First-principles data

crystal, experimental value, functional, lattice constant a [Å], lattice constant c [Å]
hcp elemental cadmium, "a = 2.979, c = 5.616 Å (hcp, polycrystal, 298 K, powder x-ray diffraction)", HSEsol, 2.970, 5.486